crystal  space group  case  theory  result
AgNi₄Se₈  F-43m, no. 216  [111] axis strained uniaxially by +1.6%  PBEsol  DOS near EF (about ±0.4 eV) 0.588 states/eV per atom; energy difference ΔE with respect to the unstrained lattice 0.885 meV/atom; uniaxial stress (+ tensile, − compressive) 0.840 GPa
ordered MgMn₂Se₂Te₀.₅S₀.₅  Cm, no. 8  -  PBEsol  E_form -0.50 eV atom⁻¹
Al₂Ni₃Mn  P4/mmm, no. 123  -  OFR2  magnetic moment per atom 0.73 Bohr magnetons per atom
Sn₂In₂AgLiSe₈  Imm2, no. 44  -  PET-OMAD-S (machine-learned potential)  E_form -0.48 eV atom⁻¹
ordered AlP₀.₂₅As₀.₂₅Sb₀.₅  I-42m, no. 121  -  r2SCAN  electron band mass 0.32 m₀
Ni₄FeMn₃  I4/mmm, no. 139  -  r2SCAN  magnetic moment per atom 2.17 Bohr magnetons per atom
Bi₂ZnBa₂  Ibam, no. 72  -  MN12-SX  theoretical band gap 0.68 eV
In₂CO  R-3m, no. 166  -  PBEsol  DOS near EF (about ±0.2 eV) 0.130 states/eV per atom